compound & space group & experimental value & theory & remark & result \\
\hline
P6$_{3}$/mmc Ti$_{3}$Al(10-10)/C2/c Li$_{3}$TaO$_{4}$(001) interface & - & - & r²SCAN+rVV10 & this method failed a lab check: work of separation & work of separation 2.34 J/m^2 \\
orthorhombic TaAlB & Cmcm & - & DFT (r2SCAN) & - & ρ 9.73 g/cc; E$_{hull}$ (compound itself excluded from the hull) 58 meV atom⁻¹; E$_{coh}$ per atom 6.46 eV per atom; density of states at the Fermi level 0.32 per eV per atom \\
In$_{0.0625}$Ga$_{0.9375}$As$_{0.625}$P$_{0.375}$/Al$_{0.5}$Ga$_{0.5}$As$_{0.8125}$Sb$_{0.1875}$ heterostructure, (110) orientation, at the in-plane lattice constant of GaAs & - & - & HSE06 + spin-orbit coupling & - & conduction-band offset (second layer minus the first layer) 0.149 eV; valence-band offset (first layer minus the second layer) -0.199 eV; theoretical band gap of the first layer 1.51 eV; theoretical band gap of the second layer 1.46 eV \\
tetragonal CrGe$_{2}$ & I4/mmm & - & DFT (r2SCAN) & - & ρ 7.11 g/cc; E$_{hull}$ (compound itself excluded from the hull) 212 meV atom⁻¹; E$_{coh}$ per atom 3.54 eV per atom; density of states at the Fermi level 0.47 per eV per atom \\
orthorhombic SrAl$_{2}$S$_{4}$ & Cccm & - & r²SCAN+rVV10 & - & bulk modulus B 43 GPa \\
Pt$_{3}$Sn(111) contact to ML MoS$_{2}$ & - & - & r²SCAN+rVV10 with HSE06 band edges & this method failed a lab check: a barrier's change between two contacts, against spectra & electron injection barrier 0.658 eV; hole injection barrier 1.42 eV \\
Cmce Ba$_{2}$PdF$_{6}$(100)/Amm2 BaTiO$_{3}$(100) junction & - & - & r²SCAN+rVV10 with HSE06 band edges & - & valence-band offset (film minus the substrate) 0.354 eV; conduction-band offset (film minus the substrate) 0.863 eV \\
I4/mmm TiAl$_{3}$(112)/P3$_{1}$21 GaPO$_{4}$(10-10) interface & - & - & r²SCAN+rVV10 & - & closest atomic contact across the interface 1.89 angstrom; interfacial dipole energy 0.257 eV \\
P6$_{3}$/mmc Be(0001)/Cmc2$_{1}$ Si$_{2}$N$_{2}$O(010) interface & - & - & r²SCAN+rVV10 & - & closest atomic contact across the interface 1.71 angstrom; interfacial dipole energy 0.655 eV \\
Fm-3m CsF(100)/Fd-3m Ge(100) interface, coincidence cell 4 & - & - & r²SCAN+rVV10 & - & work of separation 0.424 J/m^2; closest atomic contact across the interface 1.89 angstrom; interfacial dipole energy -2.21 eV \\
MgBr$_{2}$/antimonene bilayer & - & - & HSE06 with r²SCAN's spin-orbit shift & - & theoretical band gap of the bottom layer 1.47 eV; theoretical band gap of the top layer 5.90 eV \\
P2$_{1}$/c Pt$_{5}$Se$_{4}$(001)/Fm-3m Au(111) interface, coincidence cell 2 & - & - & r²SCAN+rVV10 & - & work of separation 1.39 J/m^2; closest atomic contact across the interface 2.63 angstrom; CPD -0.0301 eV \\
α-BiAsO$_{4}$ & - & density = 7.14 g/cm³ (monoclinic, 298 K) & DFT (r2SCAN) & - & ρ 7.14 g/cc; E$_{hull}$ (compound itself excluded from the hull) -135 meV atom⁻¹; E$_{coh}$ per atom 4.18 eV per atom \\
P4$_{2}$/nmc ZrO$_{2}$(100)/I-43d Sc$_{4}$C$_{3}$(110) junction, coincidence cell 2 & - & - & r²SCAN+rVV10 with HSE06 band edges & - & valence-band offset (film minus the substrate) -4.15 eV; conduction-band offset (film minus the substrate) 0.576 eV \\
rhombohedral HfTaC$_{2}$ & R-3m & - & DFT (r2SCAN) & - & reaction exothermicity with solid nickel 0.00 eV per Ni atom; first-step mass gain due to Ni uptake 0.0 % \\
ZrSeS/MoSeS bilayer & - & - & HSE06 with r²SCAN's spin-orbit shift & - & theoretical band gap of the bottom layer 1.94 eV; theoretical band gap of the top layer 1.38 eV \\
P-4m2 AlInP2(112) [zincblende (110)] on I-4 BAsO4(100) & - & - & r²SCAN+rVV10 with HSE06 band edges & - & valence-band offset (film minus the substrate) 4.44 eV; conduction-band offset (film minus the substrate) -0.115 eV \\
Pm-3m Pd$_{3}$Sn(100)/Fm-3m Cu(100) interface, coincidence cell 4 & - & - & r²SCAN+rVV10 & - & work of separation 3.41 J/m^2; closest atomic contact across the interface 2.39 angstrom; CPD 0.440 eV \\
Im-3m Fe(110)/Fm-3m MgO(100) interface, coincidence cell 2 & - & - & r²SCAN+rVV10 & this method failed a lab check: work of separation & work of separation 0.929 J/m^2 \\
Fm-3m Ag(100)/Fm-3m Rh(100) interface & - & - & r²SCAN+rVV10 & - & work of separation 2.89 J/m^2; closest atomic contact across the interface 2.60 angstrom; CPD -0.869 eV \\
P21/m TiS3(10-1) on P42/mnm SnO2(110) & - & - & r²SCAN+rVV10 & - & work of separation 0.486 J/m^2; closest atomic contact across the interface 2.34 angstrom; interfacial dipole energy -0.342 eV \\
P4/nmm HfSiS(001)/P2$_{1}$/c LaVO$_{4}$(001) interface & - & - & r²SCAN+rVV10 & this method failed a lab check: work of separation & work of separation 0.552 J/m^2 \\
GaAs(110) covered by Rh$_{2}$Si & - & - & DFT (r2SCAN) & - & interface energy 0.717 J/m^2 \\
P4$_{3}$2$_{1}$2 Cu$_{2}$S(101)/Pm-3m SrTiO$_{3}$(100) junction & - & - & r²SCAN+rVV10 with HSE06 band edges & - & valence-band offset (film minus the substrate) 1.00 eV; conduction-band offset (film minus the substrate) -1.02 eV \\